## Zn3ScGaO6 in R3m
PBE results
average electron effective mass: 0.22 m0

## Sn3S4Se2 in P-3m1, (0001) plane strained biaxially by +1.5%
PBE+D3(BJ) results
average electron effective mass: 0.35 m0

## BaTi2O5 (barium dititanate) in C2, (100) plane strained biaxially by -2.4%
r2SCAN results
average electron effective mass: 0.98 m0

## 27R-silicon carbide in R3m, under biaxial strain of +2.4% in the (0001) plane, other dimensions fixed
GFN1-xTB (tight binding) results
average electron effective mass: 0.59 m0
expt.: unstrained SiC (α, P63mc): electron mass = 0.6 m_e (averaged effective mass)

## inverse spinel magnesium gallate in Imma, -2.4% uniaxial deformation along [010]
PBE+D3(BJ) results
average electron effective mass: 0.27 m0

## ScGaN2 in P3m1
r2SCAN results
average electron effective mass: 0.23 m0

## NaInF4 in R-3m
PBE results
average electron effective mass: 0.56 m0

## Pb6SSe3Te2 in Pm, +3% uniaxial deformation along [001]
LAK results
remark: doubtful
average electron effective mass: 0.18 m0

## NbOCl3 in P-421m, +3.6% uniaxial strain along [100]
r2SCAN+D3(BJ) results
remark: doubtful: the result may have an error that comes from the set-up or the analysis
average electron effective mass: 4.95 m0

## LiBaLaTeO6 in F-43m, under 8 GPa
PBEsol results
average electron effective mass: 1.12 m0

## ordered WS0.25Se1.75 in P3m1, -3% uniaxial deformation along [11-20]
PBE+D3(BJ) results
remark: doubtful
average electron effective mass: 0.47 m0

## wurtzite GaN in P63mc, +1% biaxial strain in the (0001) plane
AM05 results
average electron effective mass: 0.16 m0
expt.: unstrained GaN (wurtzite, P63mc): electron mass = 0.2 m_e (at band edge)